DFT results

## c-In₂O₃, point defect Nᵢ, charge +2, spin 1/2, about C1 symmetry, nucleus: In with 5 O at 2.09 to 2.23 Å and 1 N at 2.29 Å, 2.29 Å from the atom with the most spin
DFT-HSE06 results
remark: the isotropic part lacks core polarization
indium-115 isotropic HFC constant: 27.1 MHz
anisotropic ¹¹⁵In hyperfine interaction constant b (A∥ = a + 2b): 2.72 MHz

## the third intermediate in the aqueous cleavage of the Si-N bond of Si(NHSiH3)(OH)2-NHSiH3 (a cluster model of silicon nitride) by HF2⁻, 3 further explicit waters, etchant at 1 mol/L, associative path; at this point: adduct
ωB97M-V/SMD//B3LYP-D4 results
Wiberg bond order (WBO) of the silicon–nitrogen bond to the leaving group: 0.39
IAO atomic charge at the Si centre: 1.84 e
IAO charge q(N) of the leaving atom: -0.95 e
Wiberg index of the Si–F bond just formed: 0.49

## adsorbate-free Ir(111) surface, ordered monolayer of the thiol C6HF5S (R-SH → RS* + ½ H2, R = pentafluorophenyl), grafting density 2.62 molecules/nm², 1 per simulation cell
BEEF-vdW on rev-vdW-DF2 geometries results
remark: this kind of calculation missed its lab check; such changes were mostly too negative; a ring has leant over, and binds through its carbons
work function change upon coating: -0.06 eV

## MoO₂Cl₂(ads) → MoO₂Cl(ads) + Cl(ads) on Si-terminated Mo₃Si(110), N(CH₃)₂-precovered at 3.7 nm⁻², A = 1.35 nm²
rev-vdW-DF2 results
remark: this method missed its lab check on clean surfaces' barriers; the layer rearranges into a higher form than its reference, and a lower one may exist; the search may have missed a lower arrangement of the layer
E_TS − E_IS, with the adsorbed reactant as initial state: 0.62 eV
transition-state energy referenced to the vapour-phase reactant: -1.91 eV
ΔE_TS relative to the clean surface (gas-phase reference for both): 0.76 eV

## α-cristobalite SiO2(101) with 4.9 single silanols per nm², band of the rock of CH3 bonded to Si (the highest in wavenumber of 3 such; 3 modes per cell) at the reacting site before the step O-SiMe3* + SiCl4 → O-SiCl3* + SiMe3Cl (earlier: SiMe3(NMe2) binds at O-H and loses NMe2 as HNMe2), 1.6 nm² cell
DFT-PBEsol results
remark: not checked against measurements; rough, from few k-points
IR intensity per cell summed over both in-plane directions: 370 km/mol

## reaction HI* → H* + I* on Rh(111) precovered with 1.3 hfac per nm², 1.57 nm² cell, hfac: hexafluoroacetylacetonate
harmonic transition-state theory on r2SCAN+rVV10//rev-vdW-DF2 results
remark: the same calculation in rev-vdW-DF2 missed its lab check on clean surfaces' barriers; the saddle is mainly another motion than the bond's breaking; the slab's lower magnetic state isn't used
lg(k_fwd/s⁻¹) at 200 °C: 12.8
lg(k_fwd/s⁻¹) at 300 °C: 12.9
lg(k_fwd/s⁻¹) at 400 °C: 12.9
log10 k_b (s⁻¹ per site, unit coverages) at 300 °C: -4.5

## bare Ge(100), with buckled dimers (p(2×2)), Cl atom (bonded to Zr, and to Ge of the surface) of intact adsorbed ZrCl4, coverage 0.78 per nm²
PBEsol ΔSCF on r2SCAN+rVV10 geometries results
remark: not checked against measurements
ΔBE(Cl 2p3/2) vs. Cl bonded to Zr in ZrCl₄(g): -2.06 eV

## W(110)/TiN/W(110) heterostructure with bcc W and a melt-and-quench TiN layer of about 5 Å, lowest-E of 3 small models, layers in order from the bottom up, parallel close-packed rows
PBEsol + SOC + Landauer transport results
remark: the same calculation in r2SCAN missed its lab check on sharp joins of pure metals; a learned potential made the glass; the film has reacted with the leads
specific resistance (resistance × area): 3.45 fΩ m²
mean electron reflection probability: 71.9 %
conductance per area from the Landauer formula: 0.2085 ×10¹⁵ S/m²